Calculated properties

According to r2SCAN, As substituting for Se (site 2 of 2) in Cd2Hg3S3Se2 (Imm2) (1 in 6) has a substitution energy E_sub of 1.81 eV.
According to WC, a Ga-on-Al substitution (GaAl) in Ba₂Pd₆AlAs (R-3m) (1 in every 4 substituted) (remark: doubtful: it includes the strain energy of another functional's geometry) has a substitution energy E_sub of 0.19 eV.